DFT results

Within r2SCAN ΔSCF, a hydroxyl's O at interstitial H (charge -1; with two electrons trapped on metals) in amorphous phase of In-Ga-Zn-O with 1:3:2 cation stoichiometry (remark: a learned potential made the glass; some sites may ionize in a larger cell; some sites include a lasting rearrangement of the glass; most sites are probably less stable than at charge +1) is found to have a scatter (1σ) of the core-level O 1s binding-energy shift (over 33 sites) of 0.48 eV.